DFT results

| Formula | Space group | Theory | Magnetic moment [μ_B/atom] |
|---|---|---|---|
| SnCr₄S₈ | F4̄3m | r2SCAN meta-GGA | 0.92 |
| PtPdFe₄B₄ | P4/m | DFT-LDA | 0.76 |